Within PET-OMAD-S (machine-learned potential), ScY₂Ga₂N₅ (No. 44) is found to have a softest optical mode frequency at q = 0 (negative if unstable) of 53.64 cm^-1. tetragonal CHN (I4mm) (at 1 GPa) was studied in r²SCAN+D3(BJ), where its softest optical mode frequency at q = 0 (negative if unstable) equals 244.8 cm^-1. Within SevenNet-l3i5 (machine-learned potential), Mg₆TiS₈ (No. 225) is found to have a softest optical mode frequency at q = 0 (negative if unstable) of 73.64 cm^-1. Hf4IrZn3 (Pmmm) was studied in HSE06, where its softest optical mode frequency at q = 0 (negative if unstable) equals 47.11 cm^-1.